Computed values

Calculations on cyclo[CH2CH2CH2CHCH] adsorbed on Si/Ti-terminated C54-TiSi2(131) (axes a < b < c) with optB88-vdW//rev-vdW-DF2 (remark: the same calculation in rev-vdW-DF2 missed its lab check) yield an adsorption energy E_ads (negative = bound) of -1.26 eV and a formation energy with CH4(g) and H2(g) as reference states of 3.54 eV.